Simulation summary

At the r2SCAN level, a substitutional strontium impurity at the calcium site in calcium orthostannate (Pbam, #55) (1/8 substitution) shows a cell parameter a of 5.788 Å, a unit-cell edge length b of 9.772 Å, a length of lattice vector c of 3.280 Å, an average of the 7 shortest interatomic distances from the doping site of 2.520 Å and a change in cell volume per atom of 1.780 %.